Calculated properties

anatase-type TiO2 containing 2 interstitial Li and 2 Ti-site Al for every 8 formula units, most stable configuration found, cell and ions fully relaxed, P-4m2 symmetry, ideal anatase axes (a ≤ b), single-domain response at fixed strain, T = 0 K by PBEsol (remark: the same calculation in r2SCAN+rVV10 missed its lab check) -> effective dielectric constant along the b axis over a ±1 MV/cm field range 79.2, induced polarisation along the b axis at 1 MV/cm 6.92 μC/cm2, energy storage density at 1 MV/cm along b 2.88 J/cm³
perovskite phase of CaTiO3, film orientation (001), biaxial strain 0%, space group Pnma (No. 62), pseudocubic frame with a ≤ b, single domain, temperature 0 K, constant strain by r2SCAN+rVV10 with PBEsol's Born charges and ε∞ (remark: this method missed its lab check; r2SCAN+rVV10 overestimates undoped CaTiO3's permittivity) -> out-of-plane εr between E = −1 and +1 MV/cm 189, out-of-plane ΔP at 1 MV/cm 16.65 μC/cm2, energy density ∫E dP on charging to 1 MV/cm along the surface normal 5.77 J/cm³
Ti-site co-substituted SrTiO3 perovskite (1 Ga + 1 Nb, 4-f.u. cell), most stable configuration found, fully relaxed, P4 symmetry, pseudocubic a ≤ b ≤ c, clamped single-domain values at 0 K by r2SCAN+rVV10 with PBEsol's Born charges and ε∞ (remark: this method missed its lab check; functionals disagree on whether it's polar; the cell is polar, so this may be a frozen ferroelectric's response; omits the quantum motion that keeps real SrTiO3 non-polar) -> effective dielectric constant along the b axis over a ±1 MV/cm field range 117, induced polarisation along the b axis at 1 MV/cm 10.25 μC/cm2, energy storage density at 1 MV/cm along b 3.89 J/cm³
rutile TiO2 supercell (8 formula units) containing 1 oxygen vacancy and 2 Al substituting for Ti, most stable configuration found, (001)-oriented film, 0% in-plane biaxial strain, Cm symmetry, axes of the ideal rutile cell, a ≤ b, monodomain, fixed strain, 0 K by PBEsol (remark: the same calculation in r2SCAN+rVV10 missed its lab check; undoped rutile TiO2 comes out much too soft) -> out-of-plane εr between E = −1 and +1 MV/cm 75.8, out-of-plane induced polarization at 1 MV/cm (stiffer sense) 6.20 μC/cm2, out-of-plane energy storage density at 1 MV/cm (stiffer polarity) 2.96 J/cm³
SrTiO3–BaZrO3 perovskite superlattice with (111) orientation, 3 and 1 cation planes in turn, stress-free, space group P1, pseudocubic axes a ≤ b ≤ c, single domain at 0 K and fixed strain by LDA (remark: the same calculation in r2SCAN+rVV10 missed its lab check; functionals disagree on how polar it is; the cell is polar, so this may be a frozen ferroelectric's response; omits the quantum motion that keeps real SrTiO3 non-polar) -> εr (E ⊥ layers, between ±1 MV/cm) 162, polarization induced by 1 MV/cm (normal to the layers, in the stiffer sense) 12.71 μC/cm², energy density stored at 1 MV/cm (normal to the layers, in the stiffer sense) 6.17 J/cm³, polarization induced by 1 MV/cm (normal to the layers, in the softer sense) 15.89 μC/cm², energy density stored at 1 MV/cm (normal to the layers, in the softer sense) 7.93 J/cm³
rutile-type TiO2 with 2 Si substituted for Ti per 8 formula units, fixed-strain, single-domain calculation at 0 K on one stress-free quasirandom Cm structure, a ≤ b in the ideal rutile basis by r2SCAN+rVV10 with PBEsol's Born charges and ε∞ (remark: this method missed its lab check; the cell is polar, so this may be a frozen ferroelectric's response; undoped rutile TiO2 comes out much too soft) -> effective dielectric constant along the b axis over a ±1 MV/cm field range 79.3, electric-field-induced polarisation at 1 MV/cm along the stiffer of +b and −b 6.71 μC/cm2, charged energy density for a b-axis field of 1 MV/cm with the dielectrically stiffer polarity 3.18 J/cm³, b-axis polarisation at 1 MV/cm relative to zero field (softer sense) 7.16 μC/cm2, energy storage density at 1 MV/cm along b, in the softer direction 3.47 J/cm³
perovskite phase of BaTiO3, (001) film, -1% epitaxial strain, P4mm phase, pseudocubic a ≤ b, monodomain, at constant strain and T = 0 K by LDA (remark: the same calculation in r2SCAN+rVV10 missed its lab check; functionals give different space groups; the cell is polar, so this may be a frozen ferroelectric's response) -> out-of-plane εr between E = −1 and +1 MV/cm 35.2, out-of-plane induced polarization at 1 MV/cm (stiffer sense) 2.81 μC/cm2, out-of-plane energy storage density at 1 MV/cm (stiffer polarity) 1.37 J/cm³
Zr-doped SrTiO3 perovskite (5 Zr replacing Ti per 8 f.u.), single SQS realization, relaxed to zero stress then held at constant strain, P1 symmetry, a ≤ b ≤ c in the pseudocubic frame, monodomain state at 0 K by LDA (remark: not checked against measurements; the cell is polar, so this may be a frozen ferroelectric's response; omits the quantum motion that keeps real SrTiO3 non-polar) -> εr along c between E = −1 and +1 MV/cm 59.0, induced polarization at 1 MV/cm in the stiffer direction along the c axis 5.12 μC/cm2, charged energy density at 1 MV/cm along c, in the less polarisable sense 2.54 J/cm³, field-induced polarisation along c at 1 MV/cm, softer sense 5.14 μC/cm2, c-axis energy storage density (ESD) at 1 MV/cm for the softer polarity 2.56 J/cm³
anatase TiO2:Al (2 Al replacing Ti, 1 O vacancy, 12-formula-unit cell), SQS, no configurational averaging, zero-stress cell, space group: P1, axes: ideal anatase, a ≤ b, single domain, strain-clamped, 0 K by r2SCAN+rVV10 with PBEsol's Born charges and ε∞ (remark: this method missed its lab check) -> effective dielectric constant along the b axis over a ±1 MV/cm field range 39.1, electric-field-induced polarisation at 1 MV/cm along the stiffer of +b and −b 3.36 μC/cm2, charged energy density for a b-axis field of 1 MV/cm with the dielectrically stiffer polarity 1.66 J/cm³, b-axis polarisation at 1 MV/cm relative to zero field (softer sense) 3.38 μC/cm2, energy storage density at 1 MV/cm along b, in the softer direction 1.67 J/cm³
(Ga, W) co-doped anatase TiO2 (2 Ga_Ti + 1 W_Ti in 8 f.u.), T = 0 K, single domain, strain fixed at the zero-stress geometry, most favorable configuration found, SG Cm, ideal anatase cell axes, a ≤ b by r2SCAN+rVV10 with PBEsol's Born charges and ε∞ (remark: this method missed its lab check) -> effective dielectric constant along the b axis over a ±1 MV/cm field range 41.2, electric-field-induced polarisation at 1 MV/cm along the stiffer of +b and −b 3.51 μC/cm2, charged energy density for a b-axis field of 1 MV/cm with the dielectrically stiffer polarity 1.73 J/cm³, b-axis polarisation at 1 MV/cm relative to zero field (softer sense) 3.62 μC/cm2, energy storage density at 1 MV/cm along b, in the softer direction 1.79 J/cm³
Si-substituted anatase TiO2 (1 Si on Ti sites per 8 formula units), film with +2% equibiaxial strain in the (001) plane, P-42m symmetry, ideal anatase axes ordered a ≤ b, monodomain, cell fully clamped, 0 K by r2SCAN+rVV10 with PBEsol's Born charges and ε∞ (remark: this method missed its lab check) -> out-of-plane εr between E = −1 and +1 MV/cm 23.0, out-of-plane ΔP at 1 MV/cm 1.95 μC/cm2, energy density ∫E dP on charging to 1 MV/cm along the surface normal 0.98 J/cm³
perovskite SrTiO3 with 1 Hf for Ti in 4 formula units, (001) film clamped to the lattice of LaNiO3, space group P4, pseudocubic axes a ≤ b, single domain at 0 K and fixed strain by LDA (remark: the same calculation in r2SCAN+rVV10 missed its lab check; for one orientation of the dopants; the cell is polar, so this may be a frozen ferroelectric's response; omits the quantum motion that keeps real SrTiO3 non-polar) -> out-of-plane εr between E = −1 and +1 MV/cm 39.6, out-of-plane induced polarization at 1 MV/cm (stiffer sense) 3.27 μC/cm2, out-of-plane energy storage density at 1 MV/cm (stiffer polarity) 1.61 J/cm³
rutile TiO2 supercell (16 formula units) containing 1 oxygen vacancy and 2 Al substituting for Ti, lowest arrangement found, (110) film strained 50% of the way to the lattice of RuO2, space group Cm, the ideal rutile cell's axes a ≤ b, single domain at 0 K and fixed strain by LDA (remark: the same calculation in r2SCAN+rVV10 missed its lab check; the rutile cell can't hold a distortion that may lower it; for one orientation of the dopants; the cell is polar, so this may be a frozen ferroelectric's response; undoped rutile TiO2 comes out much too soft) -> out-of-plane εr between E = −1 and +1 MV/cm 89.0, out-of-plane induced polarization at 1 MV/cm (stiffer sense) 7.50 μC/cm2, out-of-plane energy storage density at 1 MV/cm (stiffer polarity) 3.71 J/cm³
(Al, Ta) co-doped rutile TiO2 with 2 Al and 2 Ta on Ti sites in 8 formula units, lowest arrangement found, stress-free, space group Imma, the ideal rutile cell's axes a ≤ b, single domain at 0 K and fixed strain by PBEsol (remark: the same calculation in r2SCAN+rVV10 missed its lab check; undoped rutile TiO2 comes out much too soft) -> εr along c between E = −1 and +1 MV/cm 110, P_ind along c (E = 1 MV/cm) 9.64 μC/cm2, stored energy density U under an electric field of 1 MV/cm along c 4.63 J/cm³
Ti-site co-substituted BaTiO3 perovskite (1 Y + 1 Ta, 8-f.u. cell), lowest-energy configuration found, relaxed at zero stress, space group Cm, pseudocubic axes a ≤ b ≤ c, single domain, clamped, 0 K by LDA (remark: the same calculation in r2SCAN+rVV10 missed its lab check; seems to include a switch that may be irreversible; the cell is polar, so this may be a frozen ferroelectric's response) -> effective dielectric constant along the b axis over a ±1 MV/cm field range 201, electric-field-induced polarisation at 1 MV/cm along the stiffer of +b and −b 5.40 μC/cm2, charged energy density for a b-axis field of 1 MV/cm with the dielectrically stiffer polarity 2.44 J/cm³, b-axis polarisation at 1 MV/cm relative to zero field (softer sense) 29.97 μC/cm2, energy storage density at 1 MV/cm along b, in the softer direction 4.69 J/cm³
perovskite cell of 8 SrTiO3 units with co-substitution of 4 Sr by Y and 4 Ti by Al, single SQS realization, relaxed to zero stress then held at constant strain, P1 symmetry, a ≤ b ≤ c in the pseudocubic frame, monodomain state at 0 K by PBEsol (remark: the same calculation in r2SCAN+rVV10 missed its lab check; the cell is polar, so this may be a frozen ferroelectric's response; omits the quantum motion that keeps real SrTiO3 non-polar) -> effective dielectric constant along the a axis over a ±1 MV/cm field range 51.2, ΔPa at E = 1 MV/cm (stiffer polarity) 4.44 μC/cm2, energy storage density (ESD) at 1 MV/cm in the stiffer of the ±a directions 2.14 J/cm³, a-axis polarisation induced by a field of 1 MV/cm in the more polarisable sense 4.45 μC/cm2, energy stored per unit volume at 1 MV/cm along a, in the more easily polarised sense 2.13 J/cm³